{"compound": "gaseous W(O)Me⁺", "system": "triplet, cation of: methyloxotungsten", "method": "r2SCAN-D4//ωB97X-D3(BJ)", "remark": "the singlet is spin-contaminated, so the true gap is probably about twice this", "ΔE_elec(singlet − triplet) [eV]": 0.23}
{"compound": "clean (110)-oriented AlAs surface", "system": "reaction Al(CH3)3(g) → Al(CH3)2* + CH3* (dissociative adsorption; Al(CH3)2 goes to the As atom and CH3 to the Al atom) at two bonded surface atoms (bare Al and bare As), A = 1.36 nm² per surface cell", "method": "r2SCAN+rVV10", "remark": "this method missed its lab check on barriers", "activation energy with respect to the adsorbed reactant [eV]": 0.36, "energy of the transition state above the separated reactants [eV]": -1.32, "reverse barrier height Eb,rev [eV]": 0.26, "overall barrier height, largest energy difference between any state and a later, higher one [eV]": 0.36}
{"compound": "silicon-I", "system": "substitutional Ni impurity, charge +1, spin 1/2, about C3v symmetry, nucleus: Ni with 4 Si at 2.28 to 2.29 Å, part of the defect and with the most spin", "method": "PBEsol on HSE06 geometries", "remark": "transition-metal guests' couplings missed their lab check; sensitive to the k-mesh; rough, as it's sensitive to the k-mesh; the orbital term is left out, and may be large", "⁶¹Ni anisotropic hyperfine coupling (A∥ − A_iso)/2 [MHz]": -22.4}
{"compound": "elementary step HBr* → Br* + H* on N/Mo(110) (N precoverage 8.0 nm⁻²)", "system": "in-plane cell area 1.12 nm²", "method": "RPBE//rev-vdW-DF2", "remark": "the layer rearranges into a higher form than its reference, and a lower one may exist; the barrier may be far too high, as the top wasn't joined to the reactant; any barrier to entering the layer is left out; no saddle, as the path falls straight to the products", "apparent barrier along the proposed path, referenced to the gas-phase reactant [eV]": 0.80}
{"compound": "layered hexagonal phase of Al0.75Sc0.25N with a lanthanum cation fraction of 8.33%, constrained to stay flat", "system": "epitaxially strained to the (0001) plane of the wurtzite phase at -1% biaxial strain, single Al32Sc12La4N48 SQS", "method": "r2SCAN", "remark": "not checked against measurements", "energy referenced to the wurtzite film [meV per formula unit]": 409.3}
{"compound": "Pt (platinum)", "space_group": "Fm-3m", "system": "Cd on Pt's site at the intrinsic stacking fault on (111)", "method": "r2SCAN", "cadmium Bader net charge at the nearest site to the fault plane [e]": 0.75, "nearest-neighbour distance of Cd at the site closest to the fault plane [Å]": 2.807, "Bader charge of Cd far from the fault [e]": 0.76, "Cd nearest-neighbour distance far from the fault plane [Å]": 2.797, "relaxation volume far from the fault [Å3]": 2.8}
{"compound": "amorphous In-Ga oxide (In:Ga = 1:2)", "system": "O atom (bonded to 1 In and 2 Ga; 3.57 Å from the defect) at an O vacancy holding one H (charge +1; as H on metal; the missing O was bonded to 2 In and 2 Ga; nearest metals Ga at 1.8 Å, Ga at 2.2 Å, In at 2.3 Å, In at 2.7 Å and Ga at 3.5 Å)", "method": "r2SCAN", "remark": "not checked against measurements; a learned potential made the glass; includes a lasting rearrangement of the glass; without the cell's charged background, about 0.2 eV higher per unit of positive charge; with the core hole its sign may differ", "initial-state oxygen 1s core-electron binding energy minus its mean value in the film without defects [eV]": 0.15, "change in the atom's initial-state O 1s binding energy on introducing the defect [eV]": -0.36}
{"compound": "cyclo[CCCHCHCH](ads) on TaSi2(10-12), Si-terminated", "method": "rev-vdW-DF2", "remark": "this method missed its lab check; the surface itself rearranges", "formation energy (reference species: CH4(g), H2(g)) [eV]": 5.38}